Simulation summary

Sr2IrGe [Amm2], neutral Sr vacancy (next to 4 Ge and 3 Ir), 32-atom cell, from the pure elements by r2SCAN (remark: doubtful: it includes the strain energy of another functional's geometry) → formation energy 2.07 eV
rhombohedral Cd₄Zn₃S₅Te₂ [R3m, rhombohedral], neutral Te_Zn center (site 2 of 3), relative to the pure elements, supercell of 42 atoms by HSE06 (remark: doubtful: it includes the strain energy of another functional's geometry) → formation energy 3.06 eV
triclinic AuCuSn₃ [P-1, triclinic], neutral Cu_Au center, relative to the pure elements, supercell of 30 atoms by r2SCAN (remark: doubtful: it includes the strain energy of another functional's geometry) → formation energy 0.44 eV
orthorhombic InGaAl₂P₄ [P222₁, orthorhombic], neutral V_P center (next to 2 Al, 1 Ga and 1 In), relative to the pure elements, supercell of 32 atoms by r2SCAN → formation energy 3.70 eV
hexagonal ordered ScAs₀.₅Sb₀.₅ [P6₃/mmc, hexagonal], neutral As_Sb center, relative to the pure elements, supercell of 32 atoms by r2SCAN → formation energy -0.67 eV
monoclinic Ti₅Ru₈Al₃ [P2/m, monoclinic], neutral V_Ru center (next to 6 Ru and 8 Ti), relative to the pure elements, supercell of 32 atoms by HSE06 (remark: doubtful: it includes the strain energy of another functional's geometry) → formation energy 3.78 eV
tetragonal Cd₂SnGeAs₄ [I-4, tetragonal], neutral V_Cd center (site 1 of 2), relative to the pure elements, supercell of 32 atoms by LDA (remark: doubtful) → formation energy 1.97 eV
monoclinic In₃NPSb [Cm, monoclinic], neutral V_In center (site 5 of 6), relative to the pure elements, supercell of 36 atoms by PBEsol → formation energy 2.51 eV
triclinic HfZr₃V₂N₆ [P-1, triclinic], neutral v_Zr center (site 2 of 2), relative to the pure elements, supercell of 24 atoms by r²SCAN+rVV10 (remark: doubtful: it includes the strain energy of another functional's geometry) → formation energy 1.97 eV
orthorhombic AgCu₄Al₃ [Pmma, orthorhombic], neutral Bᵢ center, relative to the pure elements, supercell of 32 atoms by LDA (remark: doubtful: it includes the strain energy of another functional's geometry) → formation energy 2.22 eV
orthorhombic KH₂N [P2₁2₁2, orthorhombic], neutral V_N center, relative to the pure elements, supercell of 32 atoms by LDA (remark: doubtful: it includes the strain energy of another functional's geometry) → formation energy 2.92 eV
monoclinic YHf₅N₆ [C2/m, monoclinic], neutral V_N center (site 2 of 2), relative to the pure elements, supercell of 36 atoms by r2SCAN (remark: doubtful) → formation energy 3.71 eV
CaPt6B2 [P-31m], neutral C interstitial, 27-atom cell, from the pure elements by rMS-RPBEl (remark: doubtful: it includes the strain energy of another functional's geometry) → formation energy 2.10 eV
orthorhombic TaNbWSi₆ [Fmm2, orthorhombic], neutral Ta_Si center (next to 1 Nb, 5 Si, 1 Ta and 3 W), relative to the pure elements, supercell of 27 atoms by MS0 (remark: doubtful: it includes the strain energy of another functional's geometry) → formation energy 1.60 eV
BaSr3Zn2 [C2/m], neutral H interstitial, 36-atom cell, from the pure elements by HSE06 (remark: doubtful: it includes the strain energy of another functional's geometry) → formation energy -0.69 eV
rhombohedral Hf₂ZrN₂ [R3m, rhombohedral], neutral V_Hf center (site 1 of 2), relative to the pure elements, supercell of 35 atoms by PBEsol → formation energy 3.30 eV
cubic CuMnFe₄O₈ [F-43m, cubic], neutral Cu_Fe center, relative to the pure elements, supercell of 28 atoms by N12 (remark: doubtful: it includes the strain energy of another functional's geometry) → formation energy 1.64 eV
trigonal Hf₅VC₂N₄ [P3m1, trigonal], neutral Hf_V center, relative to the pure elements, supercell of 48 atoms by PBEsol (remark: doubtful: the cells may differ in a second way, such as a distortion that only some of them made, so their differences needn't come from the stated change) → formation energy -1.44 eV
orthorhombic SrGa₂Se₂Te₂ [Cccm, orthorhombic], neutral V_Ga center, relative to the pure elements, supercell of 28 atoms by PBEsol → formation energy 2.86 eV
Ru2CoAl3 [P4/nmm], neutral Ru-on-Al antisite (8-fold site), 24-atom cell, from the pure elements by PET-OMat-S (machine-learned potential) → formation energy 2.00 eV
orthorhombic Ag₃VF₈ [C222, orthorhombic], neutral Fᵢ center, relative to the pure elements, supercell of 36 atoms by HSE06 (remark: doubtful: it includes the strain energy of another functional's geometry) → formation energy -0.70 eV
trigonal Pt₂Ni₂Cu₂Al₉ [P3m1, trigonal], neutral Niᵢ center, relative to the pure elements, supercell of 45 atoms by HSE06 (remark: doubtful: it includes the strain energy of another functional's geometry) → formation energy -0.44 eV
Pd5BiAs [P4/mmm], neutral Bi-on-As antisite, 28-atom cell, from the pure elements by SevenNet-0 (machine-learned potential) → formation energy 1.15 eV
YPt2Ge2 [P4/nmm], neutral Pt vacancy (4-fold site), 30-atom cell, from the pure elements by PBEsol → formation energy 1.20 eV
monoclinic BaThP₂O₈ [C2/c, No. 15], neutral antisite Th on the Ba sublattice, 48-atom supercell, referenced to the pure elements by r²SCAN+D3(BJ)-ATM → formation energy 5.17 eV
tetragonal TiCrCo₂ [P4/mmm, tetragonal], neutral Cr_Ti center, relative to the pure elements, supercell of 32 atoms by r²SCAN+rVV10 (remark: doubtful: it includes the strain energy of another functional's geometry) → formation energy 1.80 eV
cubic MgZrCo₄ [F-43m, cubic], neutral V_Co center, relative to the pure elements, supercell of 24 atoms by PBEsol → formation energy 1.88 eV
Sc3Au2CuZn3 [P31m], neutral H interstitial, 27-atom cell, from the pure elements by HSE06 (remark: doubtful: it includes the strain energy of another functional's geometry) → formation energy -0.09 eV
cubic Ba₂LuBiO₆ [Fm-3m, cubic], neutral V_Ba center, relative to the pure elements, supercell of 30 atoms by r2SCAN → formation energy 9.85 eV
Cd4SSeTe2 [Pmm2], neutral Se-on-Te antisite, 32-atom cell, from the pure elements by LDA (remark: doubtful: it includes the strain energy of another functional's geometry) → formation energy -0.29 eV
monoclinic ZrV₆Sn₄ [C2/m, monoclinic], neutral v_Sn center (12-fold site), relative to the pure elements, supercell of 33 atoms by SCAN+rVV10 (remark: doubtful: it includes the strain energy of another functional's geometry) → formation energy 3.76 eV
hexagonal KZnSb [P-6m2, hexagonal], neutral V_K center, relative to the pure elements, supercell of 24 atoms by r²SCAN+rVV10 (remark: doubtful) → formation energy 2.33 eV